Computed values

SiO₂ (amorphous, surface OH: 4.1 nm⁻²), band of the O-H stretch of hydrogen-bonded OH bonded to Si (one mode per cell) at the reacting site after the step O-H* + O-HfBr3* → (O)2HfBr2* + HBr (earlier: HfBr4 binds at O-H and loses Br as HBr), cell area 1.5 nm² / rev-vdW-DF2 (remark: one small patch, and a learned potential made the glass; the product may have lower forms) / mean length of the bonds involved in the stretch 0.985 Å
gas-phase dissociative ionization e⁻ + SeMe(NEt2) → SeMe + NEt2⁺ (rearranged) + 2 e⁻ / B2GP-PLYP-D3(BJ)//ωB97X-D3(BJ) (remark: not checked against measurements) / 0 K thermochemical threshold energy 7.06 eV
oxygen vacancy in 3:1:2 amorphous In-Si-Zn oxide (In:Si:Zn cation ratio), sample of 23 electron-trapping sites, Fermi energy at the conduction band edge / DD-PBE0 (remark: a learned potential made the glass; not checked against measurements) / proportion of sites with a stable charge of 0 74 % / proportion of sites with a stable charge of +2 26 %
V_Si near the pseudomorphic Ge/Si(001) interface, 7.5 Å into the Si from interface 1, at a site bonded to 4 Si, Fermi level at the VBM of Ge, against Si / HSE06 (remark: one site in one model; not checked against measurements) / formation energy for a defect charge of 0 4.15 eV / formation energy for a defect charge of -1 3.94 eV / formation energy for a defect charge of -2 3.83 eV
bare (111)-oriented Ir, band of the Hf-N stretch of N bonded to two C and Hf (mixed with the rock of CH3 bonded to N; one mode per cell) at the reacting site after the step Hf(NMe2)4 → Hf(NMe2)3* + NMe2*, cell area 1.0 nm² / rev-vdW-DF2 (remark: the product may have lower forms) / mean length of the bonds involved in the stretch 2.061 Å
4H-SiC, V_Si–Fᵢ complex, Si_h site, net magnetic moment 1 μB when the charge is 0 and 2 μB when it is -1 / HISS (remark: the spin is unsure; may be a broken-symmetry spin state; such barriers missed their lab check, and real ones can be far lower) / classical activation energy for hole capture at charge -1, from the CC diagram 1.84 eV / non-radiative hole-capture barrier by Marcus theory, starting from charge state -1 1.91 eV
the aqueous cleavage of the Al-N bond of AlCl2(H2O)-NH2 (a cluster model of AlN) by HCl, 3 further explicit waters, etchant at 1 mol/L, its parts already together, a path on which the metal first binds the new group / ωB97M-V/SMD//B3LYP-D4 (remark: this method missed its lab check; includes the metal's uptake of water; the metal may hold too few waters) / ΔG of the reactant complex vs. separated reactants (25 °C) -48.8 kJ/mol / G_rel of the 1st TS (forming Al–Cl bond, 25 °C, zero at separated reactants) -5.0 kJ/mol / Gibbs energy with respect to the infinitely separated reactants of the intermediate with the bond intact and a new group other than water coordinated to the metal at 25 °C -25.6 kJ/mol / ΔG‡ of the second TS (Al–N scission with H transfer, 25 °C) measured from the separated reactants 35.0 kJ/mol / G_rel of the product complex (25 °C, reference: infinitely separated reactants) -23.9 kJ/mol
6-atom Nb cluster on the bare TaC(100) surface, lowest total energy among the structures sampled, no cluster-surface reaction / PBEsol (remark: the same calculation in r2SCAN+rVV10 missed its lab check) / binding energy per atom relative to isolated adatoms (positive = bound) 1.76 eV / E_detach (one atom to an isolated adatom) 2.57 eV / E/atom above the bulk metal 0.86 eV / ΔE of fission into supported clusters of size 4 and 2 1.53 eV / ΔE of fission into supported clusters of size 3 and 3 3.28 eV
hydroxylated (0001) slab of wurtzite ZnO (bridging OH: 5.6 nm⁻²), surface O atom (bonded to Zn, and to Si of the adsorbate; accepting an H bond from O; 0.6 Å above the adsorbate-free surface's top heavy atom) beside reacted SiH3(NiPr2) (split into C6H16NSi (on O) and H (on Zn)), surface coverage 0.92 nm⁻² / HSE06 ΔSCF on r2SCAN+rVV10 geometries (remark: its lab check passed, but had no case like this; the slab has an unscreened polarization field; the slab's own field lowers the top's lines by roughly 0.2 eV against the substrate's; other products may be lower) / O 1s binding energy (referenced to the vacuum level of the adsorbate-free surface, calibrated to one measured line) 533.70 eV / O 1s BE shift from the substrate signal 0.59 eV
ZrN (space group Fm-3m), under uniaxial tension along [110], all other stress components relaxed / r2SCAN / interatomic distance of the most elongated Zr-N neighbor pair at 0% strain in tension 2.293 Å / interatomic distance of the most elongated Zr-N neighbor pair at 1% strain in tension 2.300 Å / interatomic distance of the most elongated Zr-N neighbor pair at 2.5% strain in tension 2.311 Å / interatomic distance of the most elongated Zr-N neighbor pair at 5% strain in tension 2.330 Å / interatomic distance of the most elongated Zr-N neighbor pair at 7.5% strain in tension 2.352 Å / interatomic distance of the most elongated Zr-N neighbor pair at 10% strain in tension 2.376 Å
ordered Hf₀.₅Zr₀.₅O₂ (space group Pc), Y_Hf–Y_Zr complex, polar orthorhombic phase, Hf and Zr in alternate (001) planes, charge -1, spin 1/2, about C1 symmetry, nucleus: Hf with 7 O at 2.06 to 2.22 Å, 2.12 Å from the atom with the most spin / DD-PBE0 on HSE06 geometries (remark: this charge is never the stable one) / ∫(ρ↑ − ρ↓) dV over the atom's Voronoi cell -0.011 electrons
Zn at the coincidence interface of Mo(110) with two sheets of graphene, 1.12 nm² per solute atom, 16:22 coincidence of surface unit cells, 6.2° in-plane rotation, strain in graphene of -0.1% and -2.6% / rev-vdW-DF2 (remark: not checked against measurements; an idealized interface, with no sites tried inside the graphene) / E_seg,min (from a bulk Mo substitutional site, negative if bound) -0.97 eV
amorphous In-Ga-Zn oxide (In:Ga:Zn = 3:2:1), Ga atom (bonded to 4 O; 2.79 Å from the defect) at interstitial H (charge +1; as a hydroxyl; nearest metals Ga at 2.4 Å, Zn at 2.5 Å, Ga at 2.8 Å, Zn at 2.9 Å and Ga at 3.1 Å) / r2SCAN (remark: not checked against measurements; a learned potential made the glass; without the cell's charged background, about 0.2 eV higher per unit of positive charge; with the core hole its sign may differ) / ΔEB(Ga 1s, initial state) with respect to the pristine-film Ga average 0.35 eV / initial-state ΔBE(Ga 1s) vs. the same atom without the defect -0.10 eV
VC (space group Fm-3m), Bᵢ, lowest-energy site, B coordinated by 4 C and 4 V, referenced to α-rhombohedral B / r2SCAN (remark: not checked against measurements; run without spin, though r2SCAN would give the crystal moments) / solution energy without ZPE correction 1.78 eV
ordered Ga₀.₂₅Al₀.₇₅P (space group P-43m), Nb_Ga, atomically ordered alloy / DD-RSH-CAM / most positive stable charge state 2 e
Bi/K co-doped perovskite BaTiO₃ (1 Bi_Ba + 1 K_Ba per 8 f.u.), most favorable arrangement found, cell and ions relaxed, space group Cm (No. 8), referred to pseudo-cubic axes a ≤ b ≤ c / PBEsol (remark: the same calculation in PBEsol on the r2SCAN+rVV10 structure missed its lab check; functionals give different space groups) / a-axis high-frequency permittivity ε∞ 6.28 / ε∞ (E ∥ b) 6.28 / ε∞ along c 5.55